DFT results

a GeRuSm(100) slab (space group P4/nmm) (t_film = 6.4 Å) was studied in PBEsol, where its net magnetization equals 1.9 Bohr magnetons per atom.
Within r2SCAN+rVV10, an Al6Co2Ni3Pt(100) slab (space group P2/m) (t_film = 18.3 Å) is found to have a net magnetization of 0.2 Bohr magnetons per atom.
a CoFe4Zr5(110) slab (space group P4/mmm) (t_film = 8.8 Å) was studied in PBEsol, where its net magnetization equals 0.1 Bohr magnetons per atom.
Within optB88-vdW, Ba2TiMnSe6 (space group P-3m1) is found to have a net magnetization of 0.3 Bohr magnetons per atom.
A 2D slab of Se2V (space group P63/mmc) (1-layer-thick film) was studied in r2SCAN+D3(BJ), where its net magnetization equals 0.4 Bohr magnetons per atom.
Within PBEsol, a Heusler Co2GaMn(110) slab (space group Fm-3m) (t_film = 4.0 Å) is found to have a net magnetization of 1.3 Bohr magnetons per atom.
Within optB88-vdW, a (110) thin film of MnRhZr2 (with a thickness of about 11 Å) is found to have a net magnetization of 0.2 Bohr magnetons per atom.
FeMn2Ni8Pt (space group Cm) was studied in r2SCAN+rVV10, where its net magnetization equals 1.4 Bohr magnetons per atom.
a CrN2Ni(110) slab (space group I-42d) (t_film = 6.1 Å) was studied in r²SCAN (remark: doubtful), where its net magnetization equals 0.0 Bohr magnetons per atom.
Within r²SCAN, an Al2Cu4Ti3(11-20) slab (space group P-3m1) (t_film = 8.5 Å) is found to have a net magnetization of 0.3 Bohr magnetons per atom.
Within vdW-DF-cx, a Co3Ir4Ru(110) slab (space group P4/mmm) (t_film = 3.7 Å) is found to have a net magnetization of 0.8 Bohr magnetons per atom.
BaVNiAs2 (space group I-4m2) was studied in PBEsol, where its net magnetization equals 0.2 Bohr magnetons per atom.
a Co4Ga3V(100) slab (space group I4/mmm) (t_film = 6.0 Å) was studied in PBEsol, where its net magnetization equals 0.0 Bohr magnetons per atom.
Within HISS, a CoMg4(001) slab (space group C2/c) (t_film = 15.6 Å) is found to have a net magnetization of 0.3 Bohr magnetons per atom.
a Fe2Ga3(0001) slab (space group P-3m1) (t_film = 4.9 Å) was studied in HSE06, where its net magnetization equals 0.9 Bohr magnetons per atom.
Within HISS, a F6MnSr(11-20) slab (space group R-3m) (t_film = 7.1 Å) is found to have a net magnetization of 0.4 Bohr magnetons per atom.
Within BEEF-vdW, the (100) surface of CoGaGe (space group P4/nmm) (9.8 Å film) is found to have a net magnetization of 0.0 Bohr magnetons per atom.
a Co2Ni3(110) slab (space group I4/mmm) (t_film = 6.9 Å) was studied in PBEsol, where its net magnetization equals 1.1 Bohr magnetons per atom.
Br6K2V (space group C2/m) was studied in WC, where its net magnetization equals 0.1 Bohr magnetons per atom.
Within PBEsol, a (110) film of MoMnAs (about 8 Å thick (on the ordered crystal's own axes)) is found to have a net magnetization of 0.2 Bohr magnetons per atom.
AsU (space group Fm-3m) was studied in rVV10, where its net magnetization equals 1.1 Bohr magnetons per atom.
Within HSE06, a FeGaPt2(100) slab (space group I4/mmm) (t_film = 5.8 Å) (remark: doubtful: the cells may be in different spin or electronic states, so their differences needn't come from the stated change) is found to have a net magnetization of 1.0 Bohr magnetons per atom.
Within r2SCAN+rVV10, the (010) surface of K2AuCoO4 (space group Amm2) (11.1 Å film) is found to have a net magnetization of 0.2 Bohr magnetons per atom.
Within PBEsol+SOC, Ni6PdPt2 (space group P42/mnm) is found to have a net magnetization of 0.5 Bohr magnetons per atom.